{"compound": "gaseous IrCp(vtms)(CO)", "system": "name: carbonyl(cyclopentadienyl)(vinyltrimethylsilane)iridium", "method": "G0W0@ωB97X-D3(BJ)//ωB97X-D3(BJ)", "remark": "not checked against measurements", "binding energy of occupied level 13 (counted from the highest, with levels of like energy grouped) [eV]": 13.9, "binding energy of occupied level 14 (counted from the highest, with levels of like energy grouped) [eV]": 14.1, "binding energy of occupied level 15 (counted from the highest, with levels of like energy grouped) [eV]": 14.4, "binding energy of occupied level 16 (counted from the highest, with levels of like energy grouped) [eV]": 14.5, "binding energy of occupied level 17 (counted from the highest, with levels of like energy grouped) [eV]": 14.7, "binding energy of occupied level 18 (counted from the highest, with levels of like energy grouped) [eV]": 14.9}
{"compound": "gaseous PhOMe", "system": "name: anisole", "method": "G0W0@ωB97X-D3(BJ)//ωB97X-D3(BJ)", "binding energy of occupied level 13 (counted from the highest, with levels of like energy grouped) [eV]": 19.8}
{"compound": "gaseous Rh(C5Me5)(CO)", "system": "name: carbonyl(pentamethylcyclopentadienyl)rhodium", "method": "G0W0@ωB97X-D3(BJ)//ωB97X-D3(BJ)", "remark": "not checked against measurements; a ground state's spin is unsure", "binding energy of occupied level 13 (counted from the highest, with levels of like energy grouped) [eV]": 14.6, "binding energy of occupied level 14 (counted from the highest, with levels of like energy grouped) [eV]": 14.6, "binding energy of occupied level 15 (counted from the highest, with levels of like energy grouped) [eV]": 14.6, "binding energy of occupied level 16 (counted from the highest, with levels of like energy grouped) [eV]": 15.3, "binding energy of occupied level 17 (counted from the highest, with levels of like energy grouped) [eV]": 15.6, "binding energy of occupied level 18 (counted from the highest, with levels of like energy grouped) [eV]": 17.0}
{"compound": "gaseous Co(CO)2(NO)(OH2)", "system": "name: aquadicarbonyl(nitrosyl)cobalt", "method": "G0W0@ωB97X-D3(BJ)//ωB97X-D3(BJ)", "remark": "not checked against measurements; spin-contaminated", "binding energy of occupied level 13 (counted from the highest, with levels of like energy grouped) [eV]": 15.4, "binding energy of occupied level 14 (counted from the highest, with levels of like energy grouped) [eV]": 15.7, "binding energy of occupied level 15 (counted from the highest, with levels of like energy grouped) [eV]": 15.8, "binding energy of occupied level 16 (counted from the highest, with levels of like energy grouped) [eV]": 16.0, "binding energy of occupied level 17 (counted from the highest, with levels of like energy grouped) [eV]": 16.4, "binding energy of occupied level 18 (counted from the highest, with levels of like energy grouped) [eV]": 16.7}
{"compound": "gaseous Ru(allyl)(cod)", "system": "name: (allyl)(1,5-cyclooctadiene)ruthenium", "method": "G0W0@ωB97X-D3(BJ)//ωB97X-D3(BJ)", "remark": "not checked against measurements", "binding energy of occupied level 13 (counted from the highest, with levels of like energy grouped) [eV]": 12.4, "binding energy of occupied level 14 (counted from the highest, with levels of like energy grouped) [eV]": 12.8, "binding energy of occupied level 15 (counted from the highest, with levels of like energy grouped) [eV]": 13.0, "binding energy of occupied level 16 (counted from the highest, with levels of like energy grouped) [eV]": 13.7, "binding energy of occupied level 17 (counted from the highest, with levels of like energy grouped) [eV]": 14.2, "binding energy of occupied level 18 (counted from the highest, with levels of like energy grouped) [eV]": 14.6}
{"compound": "gaseous Y(OEt)3", "system": "name: triethoxoyttrium", "method": "G0W0@ωB97X-D3(BJ)//ωB97X-D3(BJ)", "remark": "not checked against measurements", "binding energy of occupied level 13 (counted from the highest, with levels of like energy grouped) [eV]": 28.7, "binding energy of occupied level 14 (counted from the highest, with levels of like energy grouped) [eV]": 29.4, "binding energy of occupied level 15 (counted from the highest, with levels of like energy grouped) [eV]": 32.1, "binding energy of occupied level 16 (counted from the highest, with levels of like energy grouped) [eV]": 32.5}
{"compound": "gaseous POCl2", "system": "name: dichlorooxophosphorus", "method": "G0W0@ωB97X-D3(BJ)//ωB97X-D3(BJ)", "remark": "not checked against measurements", "binding energy of occupied level 13 (counted from the highest, with levels of like energy grouped) [eV]": 16.0, "binding energy of occupied level 14 (counted from the highest, with levels of like energy grouped) [eV]": 16.3, "binding energy of occupied level 15 (counted from the highest, with levels of like energy grouped) [eV]": 19.1, "binding energy of occupied level 16 (counted from the highest, with levels of like energy grouped) [eV]": 19.7, "binding energy of occupied level 17 (counted from the highest, with levels of like energy grouped) [eV]": 26.3, "binding energy of occupied level 18 (counted from the highest, with levels of like energy grouped) [eV]": 27.2}
{"compound": "gaseous FeCl2(CO)3", "system": "name: tricarbonyldichloroiron", "method": "G0W0@ωB97X-D3(BJ)//ωB97X-D3(BJ)", "remark": "not checked against measurements; a ground state's spin is unsure", "binding energy of occupied level 13 (counted from the highest, with levels of like energy grouped) [eV]": 13.7, "binding energy of occupied level 14 (counted from the highest, with levels of like energy grouped) [eV]": 14.3, "binding energy of occupied level 15 (counted from the highest, with levels of like energy grouped) [eV]": 15.5, "binding energy of occupied level 16 (counted from the highest, with levels of like energy grouped) [eV]": 16.1, "binding energy of occupied level 17 (counted from the highest, with levels of like energy grouped) [eV]": 16.8, "binding energy of occupied level 18 (counted from the highest, with levels of like energy grouped) [eV]": 17.2}
{"compound": "gaseous Co(EtCp)H", "system": "name: (ethylcyclopentadienyl)hydridocobalt", "method": "G0W0@ωB97X-D3(BJ)//ωB97X-D3(BJ)", "remark": "not checked against measurements", "binding energy of occupied level 13 (counted from the highest, with levels of like energy grouped) [eV]": 12.7, "binding energy of occupied level 14 (counted from the highest, with levels of like energy grouped) [eV]": 12.8, "binding energy of occupied level 15 (counted from the highest, with levels of like energy grouped) [eV]": 13.0, "binding energy of occupied level 16 (counted from the highest, with levels of like energy grouped) [eV]": 13.1, "binding energy of occupied level 17 (counted from the highest, with levels of like energy grouped) [eV]": 13.2, "binding energy of occupied level 18 (counted from the highest, with levels of like energy grouped) [eV]": 13.4}
{"compound": "gaseous MoFCl4", "system": "name: tetrachlorofluoromolybdenum", "method": "G0W0@ωB97X-D3(BJ)//ωB97X-D3(BJ)", "remark": "not checked against measurements", "binding energy of occupied level 13 (counted from the highest, with levels of like energy grouped) [eV]": 14.7, "binding energy of occupied level 14 (counted from the highest, with levels of like energy grouped) [eV]": 16.8, "binding energy of occupied level 15 (counted from the highest, with levels of like energy grouped) [eV]": 17.5, "binding energy of occupied level 16 (counted from the highest, with levels of like energy grouped) [eV]": 24.9, "binding energy of occupied level 17 (counted from the highest, with levels of like energy grouped) [eV]": 25.9, "binding energy of occupied level 18 (counted from the highest, with levels of like energy grouped) [eV]": 37.0}
{"compound": "gaseous GeF(hmds)", "system": "name: (bis(trimethylsilyl)amido)fluorogermanium", "method": "G0W0@ωB97X-D3(BJ)//ωB97X-D3(BJ)", "binding energy of occupied level 13 (counted from the highest, with levels of like energy grouped) [eV]": 14.2, "binding energy of occupied level 14 (counted from the highest, with levels of like energy grouped) [eV]": 14.3, "binding energy of occupied level 15 (counted from the highest, with levels of like energy grouped) [eV]": 14.4, "binding energy of occupied level 16 (counted from the highest, with levels of like energy grouped) [eV]": 14.6, "binding energy of occupied level 17 (counted from the highest, with levels of like energy grouped) [eV]": 14.8, "binding energy of occupied level 18 (counted from the highest, with levels of like energy grouped) [eV]": 15.0}
{"compound": "gaseous RuBr2(CO)4", "system": "name: dibromotetracarbonylruthenium", "method": "G0W0@ωB97X-D3(BJ)//ωB97X-D3(BJ)", "remark": "not checked against measurements", "binding energy of occupied level 13 (counted from the highest, with levels of like energy grouped) [eV]": 20.2, "binding energy of occupied level 14 (counted from the highest, with levels of like energy grouped) [eV]": 20.4, "binding energy of occupied level 15 (counted from the highest, with levels of like energy grouped) [eV]": 22.8, "binding energy of occupied level 16 (counted from the highest, with levels of like energy grouped) [eV]": 36.4}
{"compound": "gaseous Al(tBu)2", "system": "name: bis(tert-butyl)aluminium", "method": "G0W0@ωB97X-D3(BJ)//ωB97X-D3(BJ)", "remark": "not checked against measurements", "binding energy of occupied level 13 (counted from the highest, with levels of like energy grouped) [eV]": 15.8, "binding energy of occupied level 14 (counted from the highest, with levels of like energy grouped) [eV]": 17.9, "binding energy of occupied level 15 (counted from the highest, with levels of like energy grouped) [eV]": 22.1, "binding energy of occupied level 16 (counted from the highest, with levels of like energy grouped) [eV]": 24.9}
{"compound": "gaseous RuCl2(OH)", "system": "name: dichloro(hydroxo)ruthenium", "method": "G0W0@ωB97X-D3(BJ)//ωB97X-D3(BJ)", "remark": "not checked against measurements; a ground state's spin is unsure", "binding energy of occupied level 13 (counted from the highest, with levels of like energy grouped) [eV]": 13.5, "binding energy of occupied level 14 (counted from the highest, with levels of like energy grouped) [eV]": 14.1, "binding energy of occupied level 15 (counted from the highest, with levels of like energy grouped) [eV]": 14.3, "binding energy of occupied level 16 (counted from the highest, with levels of like energy grouped) [eV]": 14.6, "binding energy of occupied level 17 (counted from the highest, with levels of like energy grouped) [eV]": 15.2, "binding energy of occupied level 18 (counted from the highest, with levels of like energy grouped) [eV]": 17.6}
{"compound": "gaseous ZrCpF", "system": "name: (cyclopentadienyl)fluorozirconium", "method": "G0W0@ωB97X-D3(BJ)//ωB97X-D3(BJ)", "remark": "not checked against measurements", "binding energy of occupied level 13 (counted from the highest, with levels of like energy grouped) [eV]": 33.2, "binding energy of occupied level 14 (counted from the highest, with levels of like energy grouped) [eV]": 35.6, "binding energy of occupied level 15 (counted from the highest, with levels of like energy grouped) [eV]": 36.8, "binding energy of occupied level 16 (counted from the highest, with levels of like energy grouped) [eV]": 37.1}
{"compound": "gaseous Ti(NEtMe)4", "system": "name: tetrakis(ethylmethylamido)titanium", "method": "G0W0@ωB97X-D3(BJ)//ωB97X-D3(BJ)", "remark": "not checked against measurements", "binding energy of occupied level 13 (counted from the highest, with levels of like energy grouped) [eV]": 16.1, "binding energy of occupied level 14 (counted from the highest, with levels of like energy grouped) [eV]": 18.8, "binding energy of occupied level 15 (counted from the highest, with levels of like energy grouped) [eV]": 21.3, "binding energy of occupied level 16 (counted from the highest, with levels of like energy grouped) [eV]": 23.5, "binding energy of occupied level 17 (counted from the highest, with levels of like energy grouped) [eV]": 26.7}
{"compound": "gaseous CuO", "system": "name: copper monoxide", "method": "G0W0@ωB97X-D3(BJ)//ωB97X-D3(BJ)", "remark": "not checked against measurements", "binding energy of occupied level 13 (counted from the highest, with levels of like energy grouped) [eV]": 25.8, "binding energy of occupied level 14 (counted from the highest, with levels of like energy grouped) [eV]": 28.0}
{"compound": "gaseous MoCp(OH)", "system": "name: (cyclopentadienyl)(hydroxo)molybdenum", "method": "G0W0@ωB97X-D3(BJ)//ωB97X-D3(BJ)", "remark": "not checked against measurements", "binding energy of occupied level 13 (counted from the highest, with levels of like energy grouped) [eV]": 22.6, "binding energy of occupied level 14 (counted from the highest, with levels of like energy grouped) [eV]": 26.9, "binding energy of occupied level 15 (counted from the highest, with levels of like energy grouped) [eV]": 29.3}
{"compound": "gaseous MnCp(C2H4)(CO)2", "system": "name: dicarbonyl(cyclopentadienyl)(ethylene)manganese", "method": "G0W0@ωB97X-D3(BJ)//ωB97X-D3(BJ)", "remark": "not checked against measurements", "binding energy of occupied level 13 (counted from the highest, with levels of like energy grouped) [eV]": 15.5, "binding energy of occupied level 14 (counted from the highest, with levels of like energy grouped) [eV]": 16.0, "binding energy of occupied level 15 (counted from the highest, with levels of like energy grouped) [eV]": 17.9, "binding energy of occupied level 16 (counted from the highest, with levels of like energy grouped) [eV]": 17.9, "binding energy of occupied level 17 (counted from the highest, with levels of like energy grouped) [eV]": 18.4, "binding energy of occupied level 18 (counted from the highest, with levels of like energy grouped) [eV]": 18.5}
{"compound": "gaseous TaF3Cl", "system": "name: chlorotrifluorotantalum", "method": "G0W0@ωB97X-D3(BJ)//ωB97X-D3(BJ)", "remark": "not checked against measurements", "binding energy of occupied level 13 (counted from the highest, with levels of like energy grouped) [eV]": 37.0}
{"compound": "gaseous Ru(EtCp)", "system": "name: (ethylcyclopentadienyl)ruthenium", "method": "G0W0@ωB97X-D3(BJ)//ωB97X-D3(BJ)", "remark": "not checked against measurements", "binding energy of occupied level 13 (counted from the highest, with levels of like energy grouped) [eV]": 13.2, "binding energy of occupied level 14 (counted from the highest, with levels of like energy grouped) [eV]": 13.8, "binding energy of occupied level 15 (counted from the highest, with levels of like energy grouped) [eV]": 14.5, "binding energy of occupied level 16 (counted from the highest, with levels of like energy grouped) [eV]": 15.2, "binding energy of occupied level 17 (counted from the highest, with levels of like energy grouped) [eV]": 16.5, "binding energy of occupied level 18 (counted from the highest, with levels of like energy grouped) [eV]": 17.3}
{"compound": "gaseous PEt2", "system": "name: diethylphosphorus", "method": "G0W0@ωB97X-D3(BJ)//ωB97X-D3(BJ)", "remark": "not checked against measurements", "binding energy of occupied level 13 (counted from the highest, with levels of like energy grouped) [eV]": 17.7, "binding energy of occupied level 14 (counted from the highest, with levels of like energy grouped) [eV]": 20.1, "binding energy of occupied level 15 (counted from the highest, with levels of like energy grouped) [eV]": 21.4, "binding energy of occupied level 16 (counted from the highest, with levels of like energy grouped) [eV]": 24.2, "binding energy of occupied level 17 (counted from the highest, with levels of like energy grouped) [eV]": 24.7}
{"compound": "gaseous CBrI2", "system": "name: bromodiiodomethyl radical", "method": "G0W0@ωB97X-D3(BJ)//ωB97X-D3(BJ)", "remark": "not checked against measurements", "binding energy of occupied level 13 (counted from the highest, with levels of like energy grouped) [eV]": 17.8, "binding energy of occupied level 14 (counted from the highest, with levels of like energy grouped) [eV]": 18.5, "binding energy of occupied level 15 (counted from the highest, with levels of like energy grouped) [eV]": 21.8, "binding energy of occupied level 16 (counted from the highest, with levels of like energy grouped) [eV]": 23.2, "binding energy of occupied level 17 (counted from the highest, with levels of like energy grouped) [eV]": 26.1}
{"compound": "gaseous Pt(CO)2(OH2)", "system": "name: aquadicarbonylplatinum", "method": "G0W0@ωB97X-D3(BJ)//ωB97X-D3(BJ)", "remark": "not checked against measurements", "binding energy of occupied level 13 (counted from the highest, with levels of like energy grouped) [eV]": 33.2, "binding energy of occupied level 14 (counted from the highest, with levels of like energy grouped) [eV]": 34.6}